First-principles data

ScAlCO in P63mc | HSE06, of the electrons alone, at long wavelengths | refractive index 2.528 | birefringence 0.332
inverse trirutile Cr2WO6 in P42/mnm | HSE06, on the structure from r2SCAN, of the electrons alone, at long wavelengths | refractive index 2.378 | birefringence 0.135